Computed values

crystal; space group; case; theory; calculated band gap [eV]; measured
tetragonal NbZr4Zn3; P4/mmm; -; HSE; 0.00; -
FePt5; Cmmm; -; HISS; 0.00; -
tetragonal CaZnSi2N4; I-4; -; GW (G₀W₀@HSE06); 4.61; -
monoclinic Ca2WO5; C2; -; HISS; 5.78; -
orthorhombic YHfTiIr2; F222; -; HSE; 0.00; -
trigonal ordered Sc0.5Ga0.5N; P3m1; -4.5% [1-100] uniaxial strain, lateral dimensions fixed; DD-r²SCANH; 3.87; -
orthorhombic ordered In0.25Al0.75P; Amm2; -; DSH; 2.18; -
trigonal In2GaAlP4; P3m1; -; WC; 0.66; Al0.25Ga0.25In0.5P (alloy, F-43m): band gap 2.25 eV (disordered alloy, at direct-indirect crossover composition)